Calculated properties

Formula & Symmetry & Case & Functional & Calculated band gap Eg [eV] & measured \\
\hline
MoPb15S16 & I4/mmm & - & HSE06 & 0.00 & - \\
Cd13Tl2Te16 & P-4m2 & - & HSE06 & 1.11 & - \\
skutterudite CoAs3 & Im-3 & - & HSE06 & 0.62 & band gap 0.18 eV (skutterudite, polycrystal, hot-pressed, resistivity) \\
KTi2O3 & P-3m1 & - & PBEsol & 0.00 & - \\
Sr2TeBr2 & P-3m1 & - & r²SCAN+rVV10 & 3.31 & - \\
ThIn2Se3 & C2/m & - & HSE06 & 1.63 & - \\
gallium nitride & - & - & DD-RSH-CAM with spin-orbit coupling & 3.62 & band gap 3.44 eV (wurtzite, 300 K) \\
ZrLa2Te4Se & Pnma & start: r²SCAN & GW (G0W0@r²SCAN) & 1.40 & - \\
AlCdNaF6 & P6_322 & - & HSE06 & 7.26 & - \\
NbSeF9 & R3 & - & r²SCAN+rVV10 & 5.81 & - \\
Cs4AsCl3 & P21 & - & HSE06 & 1.31 & - \\
ZnHfAs2 & I-42d & - & HSE06 & 1.52 & - \\
Sn3InTl3O12 & P-1 & - & HSEsol & 1.73 & - \\
Ba12HgPt5O18 & C2/m & no spin & HSE06 & 1.21 & - \\
Cu2SrSiSe4 & I-42m & - & HSE06 with spin-orbit coupling & 1.70 & - \\
InBiF8 & P-1 & - & HSE06+D3 & 4.44 & - \\